| crystal | symmetry | functional | remark | O2 dissociation TS energy (RPBE) [eV] |
|---|---|---|---|---|
| covellite copper monosulfide (0001) surface | #194 | RPBE | on the Cu side of (0001), next to Cu and S, at a higher saddle than the lowest, with the bond at 1.38 Å | 0.859 |